DFT results

harmonic transition-state theory on r2SCAN+rVV10//rev-vdW-DF2 predicts that the Al(CH3)2Cl* → Al(CH3)Cl* + CH3* step on a mixed Al/Ni-terminated NiAl(110) slab carrying 3.2 co-adsorbed CH2CHCH2 per nm² (slab cell with a surface area of 0.94 nm²) (remark: the same calculation in rev-vdW-DF2 missed its lab check on clean surfaces' barriers; the barrier may be too high, as the path starts above the reactants' lowest state; the saddle has no imaginary mode on a rigid slab; may be too fast, as any rise to the separated fragments isn't counted) has a decadic logarithm of the forward rate coefficient in s⁻¹ at 200 °C of 4.8, a decadic logarithm of the forward rate coefficient in s⁻¹ at 300 °C of 6.1, a decadic logarithm of the forward rate coefficient in s⁻¹ at 400 °C of 7.0 and a log10 of the reactive uptake coefficient at 300 °C, excluding site blocking by the layer of -1.1.
harmonic transition-state theory on rev-vdW-DF2 predicts that CH2CHCH* → CHCHCH* + H* on η2-CuAl(001) (Al/Cu-terminated, axis convention b < c < a) (remark: this method missed its lab check on barriers) has a decadic logarithm of the forward rate coefficient in s⁻¹ at 200 °C of 2.4, a decadic logarithm of the forward rate coefficient in s⁻¹ at 300 °C of 4.2, a decadic logarithm of the forward rate coefficient in s⁻¹ at 400 °C of 5.5 and a log10 of the reverse rate constant in s⁻¹ at 300 °C, per site at unit coverages of 6.1.
harmonic transition-state theory on RPBE//rev-vdW-DF2 gives the reaction Ru(acac)2(CO)2* + O* → Ru(acac)(CO)2* + CH3C(O)2CHC(CH3)O* on Ru(10-15) (acac: acetylacetonate) (remark: the barrier may be far too high, as the path may not begin at the reactant's lowest pose; DFT didn't follow the whole path) a base-10 logarithm of the per-site forward rate constant in s⁻¹ at 200 °C and unit coverages of -11.4, a base-10 logarithm of the per-site forward rate constant in s⁻¹ at 300 °C and unit coverages of -7.1 and a base-10 logarithm of the per-site forward rate constant in s⁻¹ at 400 °C and unit coverages of -4.1.
harmonic transition-state theory on r2SCAN+rVV10//rev-vdW-DF2 predicts that the reaction MoO2Br2* + H* → MoO2Br* + HBr* on Mo(321) precovered with 10.8 H per nm² (slab cell with a surface area of 1.11 nm²) (remark: the same calculation in rev-vdW-DF2 missed its lab check on clean surfaces' barriers; it may split as it lands; a ligand has nearly left the adsorbed molecule; the layer rearranges into a higher form than its reference, and a lower one may exist; close to its periodic image, so may depend on the cell's size; the path's real top is probably higher; only an estimate, as no saddle converged; may be too fast, as any rise to the separated fragments isn't counted) has a base-10 logarithm of the per-site forward rate constant in s⁻¹ at 200 °C and unit coverages of -8.4, a base-10 logarithm of the per-site forward rate constant in s⁻¹ at 300 °C and unit coverages of -4.3 and a base-10 logarithm of the per-site forward rate constant in s⁻¹ at 400 °C and unit coverages of -1.4.
harmonic transition-state theory on rev-vdW-DF2 gives CH2* → CH* + H* on Ir(100) (remark: this method missed its lab check on barriers) a decadic logarithm of the forward rate coefficient in s⁻¹ at 200 °C of 11.8, a decadic logarithm of the forward rate coefficient in s⁻¹ at 300 °C of 12.1, a decadic logarithm of the forward rate coefficient in s⁻¹ at 400 °C of 12.3 and a log10 of the reverse rate constant in s⁻¹ at 300 °C, per site at unit coverages of 3.9.
harmonic transition-state theory on rev-vdW-DF2 gives the reaction Rh(hfac)(CO)2* → Rh(hfac)(CO)* + CO* on Rh(111) precovered with 2.5 CH3 per nm² (1.57 nm² cell, hfac: hexafluoroacetylacetonate) (remark: this method missed its lab check on clean surfaces' barriers; the search may have missed a lower arrangement of the layer; may be too fast, as any rise to the separated fragments isn't counted) a decadic logarithm of the forward rate coefficient in s⁻¹ at 200 °C of 8.3, a decadic logarithm of the forward rate coefficient in s⁻¹ at 300 °C of 9.3, a decadic logarithm of the forward rate coefficient in s⁻¹ at 400 °C of 9.9 and a log10 of the reactive uptake coefficient at 300 °C, excluding site blocking by the layer of 0.0.
harmonic transition-state theory on r2SCAN+rVV10//rev-vdW-DF2 predicts that the reaction TiCpCl3* → TiCl3* + (Cp)* on Si/Ti-terminated C54-TiSi2(131) (axes a < b < c) (remark: the same calculation in rev-vdW-DF2 missed its lab check on barriers; it probably has a faster way to split; DFT didn't follow the whole path) has a decadic logarithm of the forward rate coefficient in s⁻¹ at 200 °C of 0.9, a decadic logarithm of the forward rate coefficient in s⁻¹ at 300 °C of 3.1, a decadic logarithm of the forward rate coefficient in s⁻¹ at 400 °C of 4.6, a log10 of the reverse rate constant in s⁻¹ at 300 °C, per site at unit coverages of -11.5 and a log10 of the reaction probability per gas-surface collision at 300 °C of 0.0.
harmonic transition-state theory on r2SCAN+rVV10//rev-vdW-DF2 predicts that the reaction AlH(CH3)2* → AlH(CH3)* + CH3* on Al/Rh-terminated RhAl(110) precovered with 11.9 F per nm² (slab cell with a surface area of 1.01 nm²) (remark: the same calculation in rev-vdW-DF2 missed its lab check on clean surfaces' barriers; the surface itself rearranges; an adsorbed state may be short-lived; it may split as it lands; the layer has a lower arrangement that the search missed; may include a further rebuilding of the surface; may be too fast, as any rise to the separated fragments isn't counted) has a decadic logarithm of the forward rate coefficient in s⁻¹ at 200 °C of 10.6, a decadic logarithm of the forward rate coefficient in s⁻¹ at 300 °C of 11.0 and a decadic logarithm of the forward rate coefficient in s⁻¹ at 400 °C of 11.3.
harmonic transition-state theory on optB88-vdW//rev-vdW-DF2 gives SiH2CH3* dissociation into CH3* and SiH2* on the Si/Ti-terminated Ti5Si3(0001) surface (remark: the same calculation in rev-vdW-DF2 missed its lab check on barriers; the program warned about an electronic state) a decadic logarithm of the forward rate coefficient in s⁻¹ at 200 °C of -1.1, a decadic logarithm of the forward rate coefficient in s⁻¹ at 300 °C of 1.6, a decadic logarithm of the forward rate coefficient in s⁻¹ at 400 °C of 3.4 and a log10 of the reverse rate constant in s⁻¹ at 300 °C, per site at unit coverages of 0.4.
harmonic transition-state theory on rev-vdW-DF2 gives the reaction TaH(NH2)Cp2* → Ta(NH2)Cp2* + H* on N-terminated ε-TaN(10-11) (remark: this method missed its lab check on barriers; an adsorbate's ring lies on the surface, and has nearly left its metal) a decadic logarithm of the forward rate coefficient in s⁻¹ at 200 °C of 4.9, a decadic logarithm of the forward rate coefficient in s⁻¹ at 300 °C of 6.5 and a decadic logarithm of the forward rate coefficient in s⁻¹ at 400 °C of 7.6.
harmonic transition-state theory on optB88-vdW//rev-vdW-DF2 gives the reaction Cu(C2H5)* → Cu* + C2H5* on Al/Cu-terminated θ-CuAl2(101) (remark: the same calculation in rev-vdW-DF2 missed its lab check on barriers) a decadic logarithm of the forward rate coefficient in s⁻¹ at 200 °C of 12.7, a decadic logarithm of the forward rate coefficient in s⁻¹ at 300 °C of 12.6, a decadic logarithm of the forward rate coefficient in s⁻¹ at 400 °C of 12.6 and a log10 of the reverse rate constant in s⁻¹ at 300 °C, per site at unit coverages of 10.0.
harmonic transition-state theory on RPBE//rev-vdW-DF2 predicts that the reaction AlH3(N(CH3)3)* → AlH2(N(CH3)3)* + H* on Al/Co-terminated CoAl(110) precovered with 3.3 CH2CHCH2 per nm² (slab cell with a surface area of 0.91 nm²) (remark: may be too fast, as any rise to the separated fragments isn't counted) has a decadic logarithm of the forward rate coefficient in s⁻¹ at 200 °C of 10.5, a decadic logarithm of the forward rate coefficient in s⁻¹ at 300 °C of 11.0, a decadic logarithm of the forward rate coefficient in s⁻¹ at 400 °C of 11.3 and a log10 of the reactive uptake coefficient at 300 °C, excluding site blocking by the layer of 0.0.
harmonic transition-state theory on r2SCAN+rVV10//rev-vdW-DF2 predicts that the reaction MoBr4* + SiH3* → MoBr3* + SiH3Br* on Mo/Si-terminated tetragonal MoSi2(110) (remark: the same calculation in rev-vdW-DF2 missed its lab check on barriers) has a base-10 logarithm of the per-site forward rate constant in s⁻¹ at 200 °C and unit coverages of 6.3, a base-10 logarithm of the per-site forward rate constant in s⁻¹ at 300 °C and unit coverages of 7.6, a base-10 logarithm of the per-site forward rate constant in s⁻¹ at 400 °C and unit coverages of 8.6 and a log10 of the reverse rate constant in s⁻¹ at 300 °C, per site at unit coverages of 13.1.
harmonic transition-state theory on r2SCAN+rVV10//rev-vdW-DF2 gives the reaction Mo(cyclo[CCHCHCHCH])(Cp)* → Mo(Cp)* + cyclo[CCHCHCHCH]* on Si-terminated Mo5Si3(110) (remark: the same calculation in rev-vdW-DF2 missed its lab check on barriers) a decadic logarithm of the forward rate coefficient in s⁻¹ at 200 °C of 2.9, a decadic logarithm of the forward rate coefficient in s⁻¹ at 300 °C of 4.7, a decadic logarithm of the forward rate coefficient in s⁻¹ at 400 °C of 5.9 and a log10 of the reverse rate constant in s⁻¹ at 300 °C, per site at unit coverages of 3.0.
harmonic transition-state theory on RPBE//rev-vdW-DF2 gives the reaction Ti(CH3CH(CH3)O)* → TiO* + CH3CHCH3* on N/Ti-terminated TiN(100) a decadic logarithm of the forward rate coefficient in s⁻¹ at 200 °C of 5.1, a decadic logarithm of the forward rate coefficient in s⁻¹ at 300 °C of 6.6, a decadic logarithm of the forward rate coefficient in s⁻¹ at 400 °C of 7.7 and a log10 of the reverse rate constant in s⁻¹ at 300 °C, per site at unit coverages of 1.3.
harmonic transition-state theory on rev-vdW-DF2 predicts that the reaction WOF4* → WOF3* + F* on Si-terminated tetragonal WSi2(112) precovered with 12.1 O per nm² (1.24 nm² cell) (remark: this method missed its lab check on clean surfaces' barriers; the surface itself rearranges; an adsorbed state may be short-lived; it may split as it lands; the barrier may be too high, as the path starts above the reactants' lowest state; the layer rearranges into a higher form than its reference, and a lower one may exist; may include a further rebuilding of the surface; DFT didn't follow the whole path; an earlier saddle may be higher) has a decadic logarithm of the forward rate coefficient in s⁻¹ at 200 °C of 1.6, a decadic logarithm of the forward rate coefficient in s⁻¹ at 300 °C of 3.5 and a decadic logarithm of the forward rate coefficient in s⁻¹ at 400 °C of 4.9.